HSE06 run on F_O in a-InGaZnO₄, at an O site originally bonded to Zn at 1.97 Å, In at 2.06 Å, In at 2.20 Å, In at 2.21 Å (remark: a learned potential made the glass; not checked against measurements; one site in one model) finished: reaction energy of filling the O vacancy (negative if favourable) (from ½F2, charge 0 when empty and +1 when filled, Fermi level at the conduction band minimum) = -3.48 eV, reaction energy of filling the O vacancy (negative if favourable) (from ½F2, charge +2 when empty and +1 when filled, Fermi level at the conduction band minimum) = -3.94 eV
HISS run on F dopant at the O site of amorphous In-Zn-O with cation ratio In:Zn = 2:1, mean over sites (remark: a learned potential made the glass; not checked against measurements; the sites that gave a value needn't be typical) finished: reaction energy of filling the O vacancy (negative if favourable) (from ½F2, charge 0 when empty and +1 when filled, Fermi level at the conduction band minimum) = -4.79 eV
HSE06 run on N_O in a-Ga₂O₃, at an O site originally bonded to Ga at 1.82 Å, Ga at 1.84 Å, Ga at 1.89 Å (remark: a learned potential made the glass; not checked against measurements, and a related check on crystals missed; one site in one model) finished: reaction energy of filling the O vacancy (negative if favourable) (from ½N2, charge 0 when empty and -1 when filled, Fermi level at the conduction band minimum) = -0.84 eV, reaction energy of filling the O vacancy (negative if favourable) (from ½N2, charge +2 when empty and -1 when filled, Fermi level at the conduction band minimum) = -2.13 eV
r2SCAN run on single F-for-O substitution in an amorphous oxide with cation composition In:Ga:Zn = 1:1:2, at an O site originally bonded to Zn at 1.97 Å, In at 2.12 Å, In at 2.17 Å, In at 2.30 Å (remark: a learned potential made the glass; not checked against measurements; one site in one model) finished: reaction energy of filling the O vacancy (negative if favourable) (from ½F2, charge 0 when empty and +1 when filled, Fermi level at the conduction band minimum) = -4.30 eV, reaction energy of filling the O vacancy (negative if favourable) (from ½F2, charge +2 when empty and +1 when filled, Fermi level at the conduction band minimum) = -3.67 eV
HISS run on Cl on O's site in amorphous Ga-Zn oxide (Ga:Zn = 1:5), mean over sites (remark: a learned potential made the glass; not checked against measurements) finished: reaction energy of filling the O vacancy (negative if favourable) (from ½Cl2, charge 0 when empty and +1 when filled, Fermi level at the conduction band minimum) = -1.45 eV, reaction energy of filling the O vacancy (negative if favourable) (from ½Cl2, charge +2 when empty and +1 when filled, Fermi level at the conduction band minimum) = -3.11 eV
r2SCAN run on single Cl-for-O substitution in an amorphous oxide with cation composition In:Ga:Zn = 1:3:2, at an O site originally bonded to Ga at 1.85 Å, In at 2.09 Å, In at 2.09 Å (remark: a learned potential made the glass; not checked against measurements; one site in one model) finished: reaction energy of filling the O vacancy (negative if favourable) (from ½Cl2, charge 0 when empty and +1 when filled, Fermi level at the conduction band minimum) = -1.35 eV, reaction energy of filling the O vacancy (negative if favourable) (from ½Cl2, charge +2 when empty and +1 when filled, Fermi level at the conduction band minimum) = -1.10 eV
r2SCAN run on F dopant at the O site of amorphous Ga-Zn-O with cation ratio Ga:Zn = 5:1, at an O site originally bonded to Ga at 1.84 Å, Ga at 1.92 Å, Ga at 1.96 Å (remark: a learned potential made the glass; not checked against measurements; one site in one model) finished: reaction energy of filling the O vacancy (negative if favourable) (from ½F2, charge 0 when empty and +1 when filled, Fermi level at the conduction band minimum) = -4.72 eV, reaction energy of filling the O vacancy (negative if favourable) (from ½F2, charge +2 when empty and +1 when filled, Fermi level at the conduction band minimum) = -4.52 eV
r2SCAN run on F on O's site in amorphous In-Ga-Zn oxide (In:Ga:Zn = 1:3:6), at an O site originally bonded to Ga at 1.79 Å, Zn at 1.90 Å, Zn at 2.00 Å (remark: a learned potential made the glass; not checked against measurements; one site in one model; a lower form of another sort isn't counted) finished: reaction energy of filling the O vacancy (negative if favourable) (from ½F2, charge 0 when empty and +1 when filled, Fermi level at the conduction band minimum) = -4.04 eV, reaction energy of filling the O vacancy (negative if favourable) (from ½F2, charge +2 when empty and +1 when filled, Fermi level at the conduction band minimum) = -3.48 eV
HSE06 run on F on O's site in amorphous In-Ga-Zn oxide (In:Ga:Zn = 3:2:1), at an O site originally bonded to Zn at 2.01 Å, In at 2.04 Å, In at 2.10 Å (remark: a learned potential made the glass; not checked against measurements; one site in one model) finished: reaction energy of filling the O vacancy (negative if favourable) (from ½F2, charge 0 when empty and +1 when filled, Fermi level at the conduction band minimum) = -4.16 eV, reaction energy of filling the O vacancy (negative if favourable) (from ½F2, charge +2 when empty and +1 when filled, Fermi level at the conduction band minimum) = -4.06 eV
HSE06 (relaxed in HSE06) run on single N-for-O substitution in an amorphous oxide with cation composition In:Ga:Zn = 1:2:1, at an O site originally bonded to Ga at 1.82 Å, Ga at 1.85 Å, Ga at 2.09 Å (remark: a learned potential made the glass; not checked against measurements, and a related check on crystals missed; one site in one model) finished: reaction energy of filling the O vacancy (negative if favourable) (from ½N2, charge 0 when empty and -1 when filled, Fermi level at the conduction band minimum) = 0.14 eV, reaction energy of filling the O vacancy (negative if favourable) (from ½N2, charge +2 when empty and -1 when filled, Fermi level at the conduction band minimum) = -1.08 eV
HSE06 (relaxed in HSE06) run on F dopant at the O site of amorphous In-Ga-O with cation ratio In:Ga = 1:2, at an O site originally bonded to Ga at 1.84 Å, In at 2.11 Å, In at 2.19 Å (remark: a learned potential made the glass; not checked against measurements; one site in one model) finished: reaction energy of filling the O vacancy (negative if favourable) (from ½F2, charge 0 when empty and +1 when filled, Fermi level at the conduction band minimum) = -3.81 eV, reaction energy of filling the O vacancy (negative if favourable) (from ½F2, charge +2 when empty and +1 when filled, Fermi level at the conduction band minimum) = -5.33 eV
DD-PBE0 run on single N-for-O substitution in an amorphous oxide with cation composition In:Ga:Zn = 4:1:1, at an O site originally bonded to Ga at 1.82 Å, In at 2.11 Å, In at 2.17 Å (remark: a learned potential made the glass; not checked against measurements, and a related check on crystals missed; one site in one model) finished: reaction energy of filling the O vacancy (negative if favourable) (from ½N2, charge 0 when empty and -1 when filled, Fermi level at the conduction band minimum) = 0.64 eV, reaction energy of filling the O vacancy (negative if favourable) (from ½N2, charge +2 when empty and -1 when filled, Fermi level at the conduction band minimum) = 0.82 eV
r2SCAN run on single Cl-for-O substitution in an amorphous oxide with cation composition In:Ga:Zn = 2:1:1, mean over sites (remark: a learned potential made the glass; not checked against measurements) finished: reaction energy of filling the O vacancy (negative if favourable) (from ½Cl2, charge 0 when empty and +1 when filled, Fermi level at the conduction band minimum) = -2.07 eV, reaction energy of filling the O vacancy (negative if favourable) (from ½Cl2, charge +2 when empty and +1 when filled, Fermi level at the conduction band minimum) = -1.77 eV
HSE06 run on single N-for-O substitution in an amorphous oxide with cation composition In:Ga:Zn = 4:2:3, at an O site originally bonded to Zn at 1.94 Å, In at 2.12 Å, In at 2.24 Å, In at 2.28 Å (remark: a learned potential made the glass; not checked against measurements, and a related check on crystals missed; one site in one model) finished: reaction energy of filling the O vacancy (negative if favourable) (from ½N2, charge 0 when empty and -1 when filled, Fermi level at the conduction band minimum) = 0.47 eV, reaction energy of filling the O vacancy (negative if favourable) (from ½N2, charge +2 when empty and -1 when filled, Fermi level at the conduction band minimum) = 0.43 eV
DD-PBE0 run on Cl dopant at the O site of amorphous In-Ga-O with cation ratio In:Ga = 1:1, at an O site originally bonded to Ga at 1.84 Å, Ga at 1.86 Å, In at 2.08 Å (remark: a learned potential made the glass; not checked against measurements; one site in one model; includes a lasting rearrangement of the glass) finished: reaction energy of filling the O vacancy (negative if favourable) (from ½Cl2, charge 0 when empty and +1 when filled, Fermi level at the conduction band minimum) = -1.46 eV, reaction energy of filling the O vacancy (negative if favourable) (from ½Cl2, charge +2 when empty and +1 when filled, Fermi level at the conduction band minimum) = -1.42 eV
DD-PBE0 run on single F-for-O substitution in an amorphous oxide with cation composition In:Ga:Zn = 10:1:1, at an O site originally bonded to In at 2.11 Å, In at 2.18 Å, In at 2.20 Å, In at 2.44 Å (remark: a learned potential made the glass; not checked against measurements; one site in one model) finished: reaction energy of filling the O vacancy (negative if favourable) (from ½F2, charge 0 when empty and +1 when filled, Fermi level at the conduction band minimum) = -4.66 eV, reaction energy of filling the O vacancy (negative if favourable) (from ½F2, charge +2 when empty and +1 when filled, Fermi level at the conduction band minimum) = -4.62 eV